DFT results

Cd₃Y₃Au₂Ag [P-62m, #189] by HSEsol+SOC → cell volume per atom 22 Å^3/atom
MnZn₂WO₆ [R3, #146], neutral Mn_Zn center (6-fold site), 40-atom host supercell, chemical potentials taken from the elemental phases by r2SCAN+rVV10 (remark: not the ground state; doubtful: it includes the strain energy of another functional's geometry) → ΔE_f -0.9 eV
GaAlAs2 [Imm2], (100) surface, 9.3 Å film by hybrid DFT (HSE06) (remark: doubtful: this k-mesh is coarse for a metal) → ionization potential 4.9 eV
TiPt₂S₂Se₄ [P-3m1, #164], Cl_Se center (site 1 of 2), 1 of 16 replaced by r2SCAN+D3(BJ) → DOS within ~0.4 eV of E_F 0.367 states/eV per atom